Computed values

r²SCAN+rVV10 run on C8H24Ge4MnN2S10 (I-4) finished: average electron effective mass = 4.40 m_e
r²SCAN+U run on Cr2IO4P (P21/c) finished: average electron effective mass = 6.50 m_e